crystal & space group & case & expt. & method & result \\
\hline
MnP-type IrSi & Pnma & start: r²SCAN & - & G0W0@r2SCAN & inelastic lifetime τ of 2 eV electrons in the G0W0 approximation 8.7 fs; G0W0 electron inelastic scattering length at 2 eV 4.9 nm; hot-hole lifetime at 2 eV (G0W0) 4.5 fs; hole IMFP at 2 eV (G0W0) 1.4 nm; G0W0 electron inelastic scattering length at 5 eV 2.3 nm \\
BeSiP2 & I-42d & - & - & harmonic phonons in HSE06 (as a correction to r2SCAN's) & lowest HSE06 optical phonon frequency at Γ (negative if imaginary) 197 cm^-1; highest Γ-point phonon frequency without LO-TO splitting (HSE06) 610 cm^-1; lowest HSE06 phonon frequency among modes that double the primitive cell (negative if imaginary) 142 cm^-1; largest imaginary phonon frequency (HSE06, given as negative, 0 if none) 0 cm^-1; highest HSE06 phonon frequency 633 cm^-1; ⟨ω_ph⟩ (HSE06) 389 cm^-1 \\
tetragonal ordered Hg0.5Cd0.25Zn0.25Se & I-42m & temperature: 300 & - & Boltzmann equation in r2SCAN+rVV10 & lattice thermal conductivity (κ_xx + κ_yy + κ_zz)/3 at 300 K (r2SCAN, BTE) 0.71 W/(m·K); lowest principal lattice thermal conductivity at 300 K from the phonon Boltzmann equation with r2SCAN force constants 0.48 W/(m·K); ratio of maximum to minimum directional lattice thermal conductivity at 300 K from the Boltzmann transport equation with the r2SCAN functional 1.72; mean relative spectral width of the phonon modes at 300 K from Boltzmann transport theory at the r²SCAN level 5.65 %; Wigner coherence term as a fraction of the total lattice thermal conductivity at 300 K (r2SCAN, Boltzmann transport) 15.49 % \\
scheelite-type HfGeO4 & - & - & - & HSE06 & theoretical minimum direct energy gap 6.36 eV; theoretical energy gap including spin-orbit interaction 6.20 eV \\
triclinic GaRe2Se5 (gallium rhenium selenide) & P-1 & - & - & r2SCAN+rVV10 & B_0 45 GPa \\
orthorhombic SrRh2O4 (strontium rhodium oxide) & Pnma & element: Sr & - & harmonic phonons in HSE06 (as a correction to r2SCAN's) & rms vibrational amplitude of strontium along a single axis at 0 K with the HSE06 hybrid functional 0.0357 Å; rms vibrational amplitude of strontium along a single axis at 298 K with the HSE06 hybrid functional 0.065 Å \\
MgZnS2 & R3m & - & - & r2SCAN & B_0 68 GPa \\
rhombohedral SnPTe3 & R-3 & - & SnPTe3 (phase not stated): density 6.18 g/cm³ & r2SCAN & crystallographic density D_x 5.00 g/cm³; decomposition energy ΔE_d (compound minus competing phases) 72 meV per atom; energy of cohesion 2.73 eV per atom \\
tetragonal CdAl30SiSb32 & P-42m & - & - & r2SCAN+rVV10 & magnetic moment 0.00 μB/atom \\
rhombohedral Ca2Al3Zr14N19 (calcium aluminum zirconium nitride) & R3m & - & - & r2SCAN & volume 12.1 Å^3/atom \\
Ni2FeS2 & C2 & - & - & r2SCAN & crystallographic density D_x 5.71 g/cm³; decomposition energy ΔE_d (compound minus competing phases) 85 meV per atom; energy of cohesion 4.34 eV per atom; D(E_F) 0.45 per eV per atom \\
trigonal Ba9La2Ti12O36 (barium lanthanum titanium oxide) & P3m1 & - & - & r2SCAN & static dielectric constant κ 82.7 \\